[DFT-LDA] NaAgZnSnS4 (I-4): formation enthalpy = -0.66 eV atom⁻¹
[GGA-PBEsol] monoclinic GdLuO4 (#8): formation enthalpy = -2.98 eV atom⁻¹
[DFT-LDA] cubic NbHf3CN3 (#221): formation enthalpy = -1.71 eV atom⁻¹
[r²SCAN] orthorhombic AlAg2BaS4 (#23): formation enthalpy = -1.13 eV atom⁻¹
[r²SCAN] tetragonal ordered Mg0.375Cd0.375Zn0.25O (#99): formation enthalpy = -1.88 eV atom⁻¹
[r²SCAN] La2InGe3Al4 (Amm2): formation enthalpy = -0.40 eV atom⁻¹
[DFT-LDA] trigonal ordered WS1.5Se0.5 (#156) (remark: doubtful: it includes the strain energy of another functional's geometry): formation enthalpy = -1.01 eV atom⁻¹
[GGA-PBEsol] hexagonal TiNbCN (#187): formation enthalpy = -0.90 eV atom⁻¹
[vdW-DF] trigonal Ta2SrBa3S9 (#164): formation enthalpy = -1.93 eV atom⁻¹
[AM05] SrCaPd2Zn (Imm2): formation enthalpy = -0.58 eV atom⁻¹
[HSE] cubic Ni4TiMg (#216): formation enthalpy = -0.20 eV atom⁻¹
[PET-OMat-S (machine-learned potential)] monoclinic Al2GaZn2 (#10): formation enthalpy = 0.10 eV atom⁻¹